1. Ca2PtCu3 in R-3m: HSE06 average volume per atom 17.9 Å³/atom
2. CaAu2Si2 in I4/mmm: PET-OMat-S (machine-learned potential) (remark: without LO-TO splitting) maximum zone-center phonon frequency (no LO-TO splitting) 428 cm⁻¹